rhombohedral Nb1 O24 P6 Ti3 V2 (space group R3, #146) was studied in r²SCAN+U, where its bulk over shear modulus equals 2.33, its longitudinal sound speed equals 8.00 km/s, its transverse sound speed equals 4.18 km/s, its mean sound speed equals 4.67 km/s, its Debye temperature equals 598 K and its minimum lattice thermal conductivity equals 1.7 W/(m K). Sc3MgHf2 (space group P4/mmm) was studied in r2SCAN (remark: metallic, and in good metals electrons carry most of the heat), where its bulk over shear modulus equals 1.76, its longitudinal sound speed equals 4.30 km/s, its transverse sound speed equals 2.45 km/s, its mean sound speed equals 2.72 km/s, its Debye temperature equals 283 K and its minimum lattice thermal conductivity equals 0.63 W/(m K). monoclinic Au2 Pd1 Sn4 (space group C2/m, #12) was studied in r2SCAN (remark: metallic, and in good metals electrons carry most of the heat), where its bulk over shear modulus equals 2.90, its longitudinal sound speed equals 3.42 km/s, its transverse sound speed equals 1.66 km/s, its mean sound speed equals 1.87 km/s, its Debye temperature equals 195 K and its minimum lattice thermal conductivity equals 0.46 W/(m K). Within r2SCAN, tetragonal Co2 Pt1 Zr2 (space group P4/mbm, #127) (remark: metallic, and in good metals electrons carry most of the heat) is found to have a bulk over shear modulus of 2.61, a longitudinal sound speed of 4.85 km/s, a transverse sound speed of 2.44 km/s, a mean sound speed of 2.74 km/s, a Debye temperature of 324 K and a minimum lattice thermal conductivity of 0.86 W/(m K). Within r2SCAN, orthorhombic Cu1 Lu1 S2 (space group Pnma, #62) is found to have a bulk over shear modulus of 2.11, a longitudinal sound speed of 4.53 km/s, a transverse sound speed of 2.44 km/s, a mean sound speed of 2.72 km/s, a Debye temperature of 300 K and a minimum lattice thermal conductivity of 0.72 W/(m K). Th2Ni17-type Y₂Zn₁₇ was studied in r2SCAN (remark: metallic, and in good metals electrons carry most of the heat), where its bulk over shear modulus equals 1.53, its longitudinal sound speed equals 4.94 km/s, its transverse sound speed equals 2.92 km/s, its mean sound speed equals 3.23 km/s, its Debye temperature equals 386 K and its minimum lattice thermal conductivity equals 0.97 W/(m K). orthorhombic In1 Rh6 Y5 (space group Immm, #71) was studied in r2SCAN (remark: metallic, and in good metals electrons carry most of the heat), where its bulk over shear modulus equals 2.97, its longitudinal sound speed equals 4.59 km/s, its transverse sound speed equals 2.21 km/s, its mean sound speed equals 2.49 km/s, its Debye temperature equals 276 K and its minimum lattice thermal conductivity equals 0.70 W/(m K). ZrTaAl6 (space group P4/mmm) was studied in r2SCAN (remark: metallic, and in good metals electrons carry most of the heat), where its bulk over shear modulus equals 1.18, its longitudinal sound speed equals 6.98 km/s, its transverse sound speed equals 4.40 km/s, its mean sound speed equals 4.84 km/s, its Debye temperature equals 566 K and its minimum lattice thermal conductivity equals 1.4 W/(m K). Within r2SCAN, monoclinic Li1 O2 Pr1 (space group P2₁/c, #14) is found to have a bulk over shear modulus of 1.85, a longitudinal sound speed of 5.75 km/s, a transverse sound speed of 3.22 km/s, a mean sound speed of 3.58 km/s, a Debye temperature of 457 K and a minimum lattice thermal conductivity of 1.2 W/(m K). BiAuOTe (space group P4/nmm) was studied in r2SCAN, where its bulk over shear modulus equals 2.36, its longitudinal sound speed equals 3.37 km/s, its transverse sound speed equals 1.75 km/s, its mean sound speed equals 1.96 km/s, its Debye temperature equals 211 K and its minimum lattice thermal conductivity equals 0.50 W/(m K). CaIrGaSn (space group Cmc21) was studied in r2SCAN (remark: metallic, and in good metals electrons carry most of the heat), where its bulk over shear modulus equals 1.95, its longitudinal sound speed equals 3.94 km/s, its transverse sound speed equals 2.18 km/s, its mean sound speed equals 2.42 km/s, its Debye temperature equals 263 K and its minimum lattice thermal conductivity equals 0.61 W/(m K). Within r²SCAN+rVV10, triclinic C₁₆H₁₆CdN₆O₈ (space group P1̄, #2) is found to have a bulk over shear modulus of 2.60, a longitudinal sound speed of 4.45 km/s, a transverse sound speed of 2.24 km/s, a mean sound speed of 2.52 km/s, a Debye temperature of 359 K and a minimum lattice thermal conductivity of 1.1 W/(m K). Within r2SCAN, tetragonal Ga2 Pd1 Sc3 (space group P4/mmm, #123) (remark: metallic, and in good metals electrons carry most of the heat) is found to have a bulk over shear modulus of 2.22, a longitudinal sound speed of 5.15 km/s, a transverse sound speed of 2.73 km/s, a mean sound speed of 3.05 km/s, a Debye temperature of 344 K and a minimum lattice thermal conductivity of 0.85 W/(m K). orthorhombic Ag1 Al14 Ga1 (space group Amm2, #38) was studied in r2SCAN (remark: metallic, and in good metals electrons carry most of the heat), where its bulk over shear modulus equals 2.80, its longitudinal sound speed equals 6.10 km/s, its transverse sound speed equals 3.00 km/s, its mean sound speed equals 3.37 km/s, its Debye temperature equals 397 K and its minimum lattice thermal conductivity equals 1.1 W/(m K). Within r2SCAN, AuCu3-type TmIn₃ (remark: metallic, and in good metals electrons carry most of the heat) is found to have a bulk over shear modulus of 2.44, a longitudinal sound speed of 3.30 km/s, a transverse sound speed of 1.70 km/s, a mean sound speed of 1.90 km/s, a Debye temperature of 196 K and a minimum lattice thermal conductivity of 0.45 W/(m K). tetragonal Hf2 Mn1 Pd1 (space group P4/mmm, #123) was studied in r2SCAN (remark: metallic, and in good metals electrons carry most of the heat), where its bulk over shear modulus equals 2.66, its longitudinal sound speed equals 4.45 km/s, its transverse sound speed equals 2.23 km/s, its mean sound speed equals 2.50 km/s, its Debye temperature equals 291 K and its minimum lattice thermal conductivity equals 0.76 W/(m K).